Ni2ZnO4 spinel, +1.2% equibiaxial strain in (111) | MACE-MPA-0 (machine-learned potential) | total energy per atom referenced to zero strain: 2.661 meV/atom | average in-plane normal stress (+ tensile, − compressive): 3.466 GPa